DFT results

Q: What does r²SCAN+rVV10 give for a sheet of GeCrTe3 (R-3) (1 layer)?
A: The mh* (harmonic average over directions) is 0.213 m_0 and the max. atomic spin moment ms is 3.316 μB.

Q: What does GLLB-SC give for a two-dimensional crystal of SnPtS₂Se₂ (#10) (number of layers: 2) (remark: doubtful)?
A: The mh* (harmonic average over directions) is 0.748 m_0.